Calculated properties

| formula | functional | maximum site-projected spin moment [μB] | measured |
|---|---|---|---|
| spinel Ni2GeO4 | vdW-DF2 | 1.574 | ordered moment = 2.2 μB (spinel, for Ni, neutron diffraction) |